Computed values

r2SCAN+rVV10 gives the etch step (*O)3Si(OSi(CH3)3) + HCl(g) → (*O)2SiCl(OSi(CH3)3) + *OH (HCl breaking the Si-O back bond) on silylated a-SiO2 (OSiMe3: 2.1 nm⁻², OH: 2.1 nm⁻²) (Si site, reactant r(Si-O) = 1.59, 1.61, 1.65, 1.65 Å, rupture of the 1.65 Å bond, A_cell = 1.45 nm²) (remark: one patch of a glass that a learned potential made; one site of one small amorphous model; so low a frequency is only rough) a lower bound on the magnitude of the TS imaginary frequency of 100 cm⁻¹.